Calculated properties

(11-20)-oriented Cl6 Rb1 W1 surface [R-3m], slab thickness = 4.7 Å; HSE06 (remark: doubtful: it includes the strain energy of another functional's geometry); surface energy σ 0.02 J/m2
Bi1 S1 Sc2 [R-3m], As_Bi, 1/7 substitution; r2SCAN+rVV10+SOC; density of states N(E) averaged over approximately E_F ± 0.4 eV 0.471 states/eV per atom